DFT results

## tetragonal Cu₂Au₆Al (No. 136)
DFT (r2SCAN) results
atomic volume: 16 Å³ per atom

## Ba2Ni3O8 (C2/m)
r²SCAN+U results
electron effective mass m_e* along the b direction: 1.6 mₑ
electron m* at 6° relative to the c axis: 8.6 mₑ
effective mass of electrons at an angle of 6° to the normal of the (100) plane: 12 mₑ

## RbMnScF6 (P312)
r²SCAN+U results
rubidium electric field gradient (V_zz): -2.10 ×10²¹ V/m²
quadrupole asymmetry parameter for rubidium: 0.00
Rb quadrupolar coupling magnitude: 6.79 MHz
highest NQR transition frequency for Rb: 3.40 MHz
manganese electric field gradient (V_zz): 1.62 ×10²¹ V/m²
quadrupole asymmetry parameter for manganese: 0.00

## V4NiGeC2 (P-6m2)
DFT (r2SCAN) results
elastic stiffness constant C11: 356 GPa
elastic stiffness constant C12: 125 GPa
elastic stiffness constant C13: 155 GPa
elastic stiffness constant C33: 343 GPa
elastic stiffness constant C44: 94.6 GPa

## rutile VO₂
hybrid DFT (HSE06) results
theoretical energy gap: 1.9 eV
experiment: VO2 (monoclinic, P21/c): optical gap = 0.62 eV (semiconducting phase, just below the 340 K transition, optical measurements)

## orthorhombic Sc₄NiGe₈ (No. 25)
DFT (r2SCAN) results
CIELAB lightness: 78
a* (CIELAB colour): 1
CIELAB b* (+ yellow, − blue): 0.00
CIELAB chroma C*: 1

## Y3Cu2In9 (Immm)
DFT (r2SCAN) results
NN Cu–In separation: 2.78 angstrom
shortest In–In distance: 2.85 angstrom
NN Y–Cu separation: 3.22 angstrom
NN Y–In separation: 3.24 angstrom

## CuAu6Zn8 (R-3)
DFT (r2SCAN) results
real part of the dielectric constant at a wavelength of 633 nm: -11
dielectric loss factor ε″ at 633 nm wavelength: 14

## monoclinic Ca₂Ru₂Si₂B (No. 12)
DFT (r2SCAN) results
real part of the dielectric constant at a wavelength of 633 nm: 2.8
dielectric loss factor ε″ at 633 nm wavelength: 14

## trigonal LaCeGeCl₂ (No. 156)
r²SCAN+rVV10 results
m_e* (DOS): 1.1 mₑ
conduction-band effective DOS at 300 K: 3e+19 cm⁻³
energy separation to the next conduction band of the same spin: 0.16 eV
effective hole mass for density of states calculations: 24 mₑ
valence-band effective DOS at 300 K: 2.9e+21 cm⁻³
spacing between the uppermost valence band and the next one of like spin: 0.27 eV

## tetragonal Cs₄GeS₄ (No. 137)
r²SCAN+rVV10 results
Ge quadrupolar coupling magnitude: 4.34 MHz
highest NQR transition frequency for Ge: 0.723 MHz
sulfur electric field gradient (V_zz): 15.3 ×10²¹ V/m²
quadrupole asymmetry parameter for sulfur: 0.13
S quadrupolar coupling magnitude: 25.7 MHz
highest NQR transition frequency for S: 12.9 MHz

## orthorhombic Ti₅Co₆Cu (No. 71)
DFT (r2SCAN) results
atomic volume: 13 Å³ per atom

## tetragonal Co₂WGa (No. 123)
DFT (r2SCAN) results
Ga 4p PDOS per atom integrated over occupied states: 2.5
centre of gravity of the occupied Ga 4p states with respect to the Fermi energy: -4.78 eV

## monoclinic YbPuGe₂O₇ (No. 5)
hybrid DFT (HSE06) results
theoretical energy gap: 1.8 eV

## rhombohedral BaGeF₆ (No. 166)
DFT (r2SCAN) results
elastic stiffness constant C11: 104 GPa
elastic stiffness constant C12: 43.0 GPa
elastic stiffness constant C13: 29.2 GPa
elastic stiffness constant C33: 128 GPa
elastic stiffness constant C44: 18.8 GPa
elastic stiffness constant C14: 0.3 GPa

## trigonal ZnIrTeO₆ (No. 163)
DFT (r2SCAN) results
slope of E_g versus pressure: -9.4 meV/GPa
theoretical slope of E_g versus the natural logarithm of volume: 1.26 eV
theoretical direct-gap volume deformation potential a_V: 1.18 eV
slope of ln(magnetic moment) vs. ln(volume): 0.33
K: 135 GPa